Calculated properties

RPBE gives the (110) face of FeCoAs<sub>4</sub> in P2/m (slab: large) a ΔE_H (RPBE) of -0.05 eV, a ΔE_Cl (RPBE) of -0.32 eV and a RPBE adsorption energy difference E<sub>ads</sub>(H) − E<sub>ads</sub>(Cl) of 0.26 eV.
RPBE gives Zr<sub>5</sub>TaC<sub>6</sub> in C2/c a ΔE_H (RPBE) of -0.26 eV.
RPBE predicts that the (001) face of Pd<sub>2</sub>IrSiTe<sub>2</sub> in Pnma (slab: large) has a ΔE_H (RPBE) of -0.03 eV, a ΔE_S (RPBE) of 0.29 eV and a RPBE adsorption energy difference E<sub>ads</sub>(H) − E<sub>ads</sub>(S) of -0.33 eV.
RPBE predicts that the (110) face of Cu<sub>11</sub>ZnGa<sub>4</sub> in Pm-3m (remark: relaxed again to a volume 8% larger than its try's) has a ΔE_H (RPBE) of -0.16 eV, a CH<sub>3</sub> adsorption energy (RPBE) of 1.06 eV and a ΔE(*H) − ΔE(*CH<sub>3</sub>) (GGA-RPBE) of -1.22 eV.
RPBE predicts that the (001) face of Ni<sub>3</sub>Rh<sub>2</sub>AgGa<sub>4</sub>Bi in P4/nmm (slab: large) has a ΔE_H (RPBE) of 0.75 eV.
RPBE predicts that the (31-2) face of Co<sub>5</sub>Ga<sub>4</sub>Ge in C2/m has a ΔE_H (RPBE) of -0.21 eV, a ΔE_Cl (RPBE) of -0.57 eV and a RPBE adsorption energy difference E<sub>ads</sub>(H) − E<sub>ads</sub>(Cl) of 0.36 eV.
RPBE gives the (112) face of Ru<sub>4</sub>ZnAl<sub>2</sub>Sn in P4/mmm a ΔE_H (RPBE) of -0.58 eV, an OH adsorption energy (RPBE) of -0.30 eV and a ΔE(*H) − ΔE(*OH) (GGA-RPBE) of -0.28 eV.
RPBE gives the (010) face of AgCoTe<sub>4</sub> in P2<sub>1</sub>/c (slab: large) a ΔE_H (RPBE) of 0.08 eV, a ΔE_Cl (RPBE) of -0.16 eV and a RPBE adsorption energy difference E<sub>ads</sub>(H) − E<sub>ads</sub>(Cl) of 0.23 eV.
RPBE predicts that the (010) face of NiScTe<sub>2</sub> in Pmna (slab: large) has a ΔE_H (RPBE) of 0.26 eV, a CO adsorption energy (RPBE) of -0.01 eV and a ΔE(*H) − ΔE(*CO) (GGA-RPBE) of 0.28 eV.
RPBE predicts that the (0001) face of Ni<sub>8</sub>Zn<sub>3</sub>Ga<sub>3</sub>Sn<sub>10</sub> in R3m (slab: large) has a ΔE_H (RPBE) of 0.24 eV, a CO adsorption energy (RPBE) of -0.53 eV and a ΔE(*H) − ΔE(*CO) (GGA-RPBE) of 0.77 eV.
RPBE predicts that the (0001) surface of Li5Ni8Cu3Bi8 in R-3m (remark: relaxed again to a volume 9% larger than its try's) has a ΔE_H (RPBE) of 0.02 eV.
RPBE predicts that the (012) face of ordered K<sub>0.25</sub>Na<sub>0.75</sub>Ni<sub>2</sub>CoO<sub>4</sub> in Cmmm has a ΔE_H (RPBE) of -0.50 eV.